Simulation summary

a 5-atom Mn cluster on bare β-Mo2N(001), unreacted with the surface
functional: GGA-PBEsol
remark: the same calculation in r2SCAN+rVV10 missed its lab check; rests on an intact structure that is metastable against reacting with the surface
total energy difference, heaped or upright configuration minus flat-lying configuration: 0.47 eV